First-principles data

1. Cr4SnS8 (space group F-43m): r²SCAN nearest neighbours (Cr–S) 2.34 Å, nearest neighbours (Sn–S) 2.42 Å
2. Cd4TeS3 (space group R3m): r2SCAN+rVV10 nearest neighbours (Cd–S) 2.52 Å, nearest neighbours (Cd–Te) 2.75 Å
3. Fr₃In₂Br₉ (space group R3̄c, no. 167): r2SCAN+rVV10 nearest neighbours (In–Br) 2.60 Å, nearest neighbours (Fr–Br) 3.82 Å
4. CaGaF₅ (space group C2/c, no. 15): r²SCAN nearest neighbours (Ga–F) 1.84 Å, nearest neighbours (Ca–F) 2.21 Å